With r²SCAN on r²SCAN+rVV10 geometries, we obtain for a surface Co atom (bonded to 9 Co, and to C of the adsorbate; level with the adsorbate-free surface's top heavy atom) beside intact adsorbed benzotriazole on clean Co(0001) (coverage 1.19 per nm²) a Bader charge of Co (ground state) of 0.04 e, a Bader charge of Co (with the core hole, counting its charge) of -0.06 e, a local spin moment of Co (ground state) of 1.83 μB and a local spin moment of Co (with the core hole) of 0.48 μB.